Calculations on Mg2CrIr5B2 (P4/mbm) with r2SCAN yield an elastic constant (C11) of 359 GPa, an elastic constant (C12) of 175 GPa, an elastic constant (C13) of 140 GPa, an elastic constant (C33) of 468 GPa, an elastic constant (C44) of 123 GPa and an elastic constant (C66) of 106 GPa.
Calculations on ZnRhTi2 (P4/mmm) with r2SCAN yield a mean Bader basin volume (Ti) of 10.5 Å³, a mean Bader basin volume (Rh) of 22.2 Å³ and a mean Bader basin volume (Zn) of 16.8 Å³.